Computed values

BiClTe/MoSe2 heterobilayer / r2SCAN+rVV10 with HSE06 band edges (remark: this method failed a lab check: barrier for holes) / hole barrier from the lower sheet into the upper 0.342 eV